{"compound": "tetragonal Ir3Si", "space_group": "I4/mcm", "method": "HSE", "average DOS within approximately ±0.4 eV of the Fermi level [states/eV per atom]": 0.378}
{"compound": "trigonal Sr2Mg6Zn3", "space_group": "P31m", "method": "r²SCAN", "cell parameter a [Å]": 8.576, "unit-cell parameter c [Å]": 4.448}
{"compound": "tetragonal Ru2ZnAl3", "space_group": "P4/mmm", "method": "AM05", "average DOS within approximately ±0.4 eV of the Fermi level [states/eV per atom]": 0.306}
{"compound": "rhombohedral ScZrN2 (11-20) surface", "space_group": "R-3m", "system": "4.8 Å film", "method": "HSE12s", "remark": "doubtful: it includes the strain energy of another functional's geometry", "specific surface energy [J m-2]": 3.24}
{"compound": "trigonal niobium monosulfide", "space_group": "P3m1", "system": "Sn_Nb center, 1 in 18", "method": "r²SCAN", "energy of substitution [eV]": 3.73}
{"compound": "monoclinic Ba2LaTaO6", "space_group": "C2/m", "system": "In_Ta center, 1 in 4", "method": "optPBE-vdW", "remark": "doubtful: the moment doesn't fit the electron count, so bands are partly filled on this k-mesh", "total magnetic moment per cell [Bohr magnetons]": 1.846, "highest spin magnetic moment among all atomic sites [Bohr magnetons]": 0.178}
{"compound": "monoclinic TiGeO4 (001) surface", "space_group": "P21/c", "system": "9.8 Å film", "method": "HSE", "EA [eV]": 4.28}
{"compound": "tetragonal Fr5HF4 (001) surface", "space_group": "I4/m", "system": "6.1 Å film", "method": "HSE", "theoretical minimum vertical band gap [eV]": 3.224}
{"compound": "hexagonal MgCuP (10-10) surface", "space_group": "P63mc", "system": "6.8 Å film", "method": "GGA-PBEsol", "specific surface energy [J m-2]": 1.34}
{"compound": "tetragonal Pd3ZnIn2", "space_group": "P4/mmm", "method": "DFT-LDA", "remark": "doubtful: it includes the strain energy of another functional's geometry", "ΔE_f [eV per atom]": -0.49}
{"compound": "Ag2Cu3Al8", "space_group": "Cmmm", "system": "Zn substituting for Ag, 1 in 4", "method": "r²SCAN", "cell parameter a [Å]": 8.259, "unit-cell parameter b [Å]": 12.16, "unit-cell parameter c [Å]": 4.135, "average distance from the dopant site to its 8 nearest neighbors [Å]": 2.577, "relative variation of the volume per atom [%]": -0.690}
{"compound": "AuSn4Sb", "space_group": "C2/c", "system": "(001) surface, 8.8 Å film", "method": "PET-OMAD-S (machine-learned potential)", "specific surface energy [J m-2]": 0.38}